Computed values

At the r²SCAN+rVV10 with HSE06 band edges level, YOI on HfSSe shows a conduction band offset of YOI with respect to HfSSe of 2.37 eV.
According to r2SCAN meta-GGA, Ba2Cu2O3 (barium copper oxide) (C2/m) has a density ρ of 5.05 g/cm³, a ΔE vs. competing phases of 41 meV/atom and a cohesive energy (E_coh) of 4.75 eV per atom.
At the r²SCAN+rVV10 level, P21/c Pd7Se2(001) on Fm-3m Pd(100) shows an interfacial work of separation of 2.83 J/m², a shortest interatomic distance across the interface of 2.35 Å and a contact potential difference Φ(Pd7Se2) − Φ(Pd) of -0.170 eV.
At the r²SCAN+rVV10 with HSE06 band edges level, the ferroelectric orthorhombic HfO2 (110)/orthorhombic Si2CN4 (100) heterojunction shows a valence band offset of HfO2 with respect to Si2CN4 of -0.741 eV and a conduction band offset of HfO2 with respect to Si2CN4 of -0.469 eV.
At the r²SCAN+rVV10 level, fcc Co (100) grown on spinel MgSc2S4 (100) shows a shortest interatomic distance across the interface of 2.21 Å and an interface dipole of -1.20 eV.
According to HSE06 with r²SCAN's spin-orbit shift, the LaOCl/SiH vdW heterojunction has a computed band gap Eg of SiH of 2.91 eV and a computed band gap Eg of LaOCl of 5.90 eV.
At the r2SCAN meta-GGA level, the interface between CoIr and amorphous HfO2 (remark: a learned potential made the glass; this method failed a lab check: effective work function on HfO₂) shows an effective gate work function φm,eff of 4.60 eV.
At the r²SCAN+rVV10 with HSE06 band edges level, R-3m Sr2NBr(10-14) on P63/mmc WSe2(0001), fit 2 shows a valence band offset of Sr2NBr with respect to WSe2 of 0.496 eV and a conduction band offset of Sr2NBr with respect to WSe2 of 1.96 eV.
At the r²SCAN+rVV10 with HSE06 band edges level, the hexagonal GaN (10-10)/tetragonal CaMoO4 (101) heterojunction shows a valence band offset of GaN with respect to CaMoO4 of 2.02 eV and a conduction band offset of GaN with respect to CaMoO4 of 0.405 eV.
At the r²SCAN+rVV10 level, orthorhombic Ca2Si (011) grown on anosovite-type Ta3N5 (001) shows an interfacial work of separation of 2.17 J/m², a shortest interatomic distance across the interface of 2.30 Å and an interface dipole of -0.508 eV.
At the r²SCAN+rVV10 with HSE06 band edges level, the monoclinic In2Ge2O7 (110)/trigonal Se (10-10) heterojunction, lattice match 2 shows a valence band offset of In2Ge2O7 with respect to Se of -2.59 eV and a conduction band offset of In2Ge2O7 with respect to Se of -0.283 eV.
According to r²SCAN+rVV10 with HSE06 band edges, the rhombohedral SbI3 (0001)/hexagonal MoTe2 (0001) heterojunction has a valence band offset of SbI3 with respect to MoTe2 of -1.00 eV and a conduction band offset of SbI3 with respect to MoTe2 of -0.0240 eV.
According to r2SCAN meta-GGA, the Mn-Fe-Ga compound MnFe4Ga (P-1) has a density ρ of 7.70 g/cm³, a ΔE vs. competing phases of 50 meV/atom, a cohesive energy (E_coh) of 4.17 eV per atom and a density of states at the Fermi energy of 0.57 per eV per atom.
At the r²SCAN+rVV10 level, hexagonal Tb (0001) grown on CsCl-type TiTc (100) shows an interfacial work of separation of 4.00 J/m², a shortest interatomic distance across the interface of 2.66 Å and a contact potential difference Φ(Tb) − Φ(TiTc) of -0.816 eV.
At the r²SCAN+rVV10 level, monolayer TiS3 on Pt(111) shows an energy per unit area to separate the interface into unrelaxed slabs of 1.42 J/m², a vertical distance between the monolayer and the surface of 2.30 Å, a WF of the contact of 5.80 eV and a sheet-induced vacuum level shift of -0.858 eV.
According to r²SCAN with HSE06 band edges, CoRh on amorphous ZrO2 (remark: a learned potential made the glass; doubtful) has a Schottky barrier height for holes of 3.23 eV.
At the r²SCAN+rVV10 with HSE06 band edges level, Cu (001) in contact with BaO-terminated BaZrO3 (001) (cubic perovskite type) shows a Schottky barrier height for electrons of 1.40 eV.
At the r²SCAN+rVV10 with HSE06 band edges level, the orthorhombic ScGe (010)/tetragonal ZnSnP2 (110) interface (remark: this method failed a lab check: a barrier's change between two metals on one substrate) shows a Schottky barrier height for electrons of 0.938 eV and a Schottky barrier height for holes of 0.779 eV.
According to r²SCAN+rVV10, face-centered cubic Al (111) grown on inverse perovskite Ti3InN (100), lattice match 3 has an interfacial work of separation of 2.60 J/m², a shortest interatomic distance across the interface of 2.09 Å and a contact potential difference Φ(Al) − Φ(Ti3InN) of 0.502 eV.
According to r²SCAN+rVV10 with HSE06 band edges, the cubic RuAl (100)/tetragonal Cu2HgGeS4 (110) interface (remark: this method failed a lab check: a barrier's change between two metals on one substrate) has a Schottky barrier height for electrons of 0.321 eV and a Schottky barrier height for holes of 0.762 eV.
According to HSE06 with r²SCAN's spin-orbit shift, the PdS2/WTeS vdW heterojunction has a computed band gap Eg of WTeS of 1.65 eV and a computed band gap Eg of PdS2 of 2.21 eV.
According to r2SCAN meta-GGA, LaMn2Si2 (lanthanum manganese silicide) (I4/mmm) has a density ρ of 5.48 g/cm³, a ΔE vs. competing phases of -79 meV/atom, a cohesive energy (E_coh) of 4.58 eV per atom and a density of states at the Fermi energy of 0.58 per eV per atom.
At the HSE06+SOC level, the junction between Cd0.625Mg0.375S0.4375Te0.5625 and Zn0.3125Hg0.6875Se on a (001) GaSb substrate shows a conduction band offset of Zn0.3125Hg0.6875Se with respect to Cd0.625Mg0.375S0.4375Te0.5625 of -1.31 eV, a valence band offset of Cd0.625Mg0.375S0.4375Te0.5625 with respect to Zn0.3125Hg0.6875Se of -0.153 eV, a computed band gap Eg of Cd0.625Mg0.375S0.4375Te0.5625 of 1.77 eV and a computed band gap Eg of Zn0.3125Hg0.6875Se of 0.301 eV.
At the r²SCAN+rVV10 with HSE06 band edges level, Cmcm ZrSi2(010) on C2/m As2Te3(201) (remark: this method failed a lab check: a barrier's change between two metals on one substrate) shows a Schottky barrier height for electrons of 0.296 eV and a Schottky barrier height for holes of 0.369 eV.
At the r²SCAN+rVV10 with HSE06 band edges level, the fcc Co (100)/cubic GaAs (100) interface (remark: this method failed a lab check: a barrier's change between two metals on one substrate) shows a Schottky barrier height for electrons of 1.06 eV and a Schottky barrier height for holes of 0.247 eV. In experiments on Co on GaAs, the Schottky barrier for electrons is 0.86 eV (300 K, n-type; average where reported values spread) and the Schottky barrier for holes is 0.61 eV (p-type, I-V).
At the r²SCAN+rVV10 level, face-centered cubic Al (111) grown on tetragonal Ba3SiO5 (001), lattice match 3 shows a shortest interatomic distance across the interface of 1.76 Å and an interface dipole of 4.21 eV.
According to r²SCAN+rVV10, I41/amd ThCl4(101) on Fm-3m Mg2Sn(110) has an interfacial work of separation of 0.446 J/m², a shortest interatomic distance across the interface of 2.57 Å and an interface dipole of -0.125 eV.
At the r²SCAN+rVV10 with HSE06 band edges level, the rhombohedral ZnPdF6 (0001)/trigonal SnSe2 (0001) heterojunction shows a valence band offset of ZnPdF6 with respect to SnSe2 of -3.13 eV and a conduction band offset of ZnPdF6 with respect to SnSe2 of -0.496 eV.
At the r²SCAN+rVV10 level, marcasite-type NiSb2 (101) grown on cubic HfN (100) shows an interfacial work of separation of 1.79 J/m², a shortest interatomic distance across the interface of 2.86 Å and a contact potential difference Φ(NiSb2) − Φ(HfN) of 2.55 eV.
At the r²SCAN+rVV10 level, R-3m Sr3V2O8(0001) on P63/mmc MoTe2(0001) shows an interfacial work of separation of 0.321 J/m², a shortest interatomic distance across the interface of 3.43 Å and an interface dipole of -0.460 eV.
According to r²SCAN+rVV10, rock-salt NbN (100) grown on orthorhombic SrH2 (001) has a shortest interatomic distance across the interface of 1.97 Å and an interface dipole of 1.85 eV.
According to r2SCAN meta-GGA, the ErSi/AlGaSb2 (110) interface has a γ_int of 0.293 J/m².